DFT results

Compound	Space group	System	Method	Remark	Result
alpha-quartz SiO2	P3221	C–Sn complex (C_Si–Sn_Si), charge +1, C1 symmetry, local vibrational mode: the 2nd highest of 2	r2SCAN	its lab check passed, but had no case like this	isotope shift of the harmonic wavenumber (¹³C in place of ¹²C at the defect's C) -37.1 cm-1
monoclinic HfO2	P21/c	Sn–N complex (Sn_Hf–N_i), charge +3, C1 symmetry, local vibrational mode: the highest of 2	r2SCAN	its lab check passed, but had no case like this; the structure may be metastable in r2SCAN	isotope shift of the harmonic wavenumber (¹⁵N in place of ¹⁴N at the defect's N) -25.0 cm-1
4H-SiC	P63mc	P–N complex (P_C–N_i), 4H polytype, charge 0, C1 symmetry, local vibrational mode: the 2nd highest of 2 found about its light atoms	r2SCAN	may lie within the host's longitudinal optical band	isotope shift of the harmonic wavenumber (¹⁵N in place of ¹⁴N at the defect's N) -6.2 cm-1; isotope shift of the harmonic wavenumber (¹³C in place of ¹²C at a C 1.43 Å from the defect's N) -11.3 cm-1
β-Si3N4	-	C–Ge complex (C_Si–Ge_Si), charge -1, C1 symmetry, local vibrational mode: the only one found about its light atoms, mostly of atoms other than the defect's C, in a phonon gap	r2SCAN	its lab check passed, but had no case like this; the defect has a further local mode, which wasn't calculated	isotope shift of the harmonic wavenumber (¹³C in place of ¹²C at the defect's C) -0.8 cm-1; isotope shift of the harmonic wavenumber (¹⁵N in place of ¹⁴N at an N 1.43 Å from the defect's C) -7.5 cm-1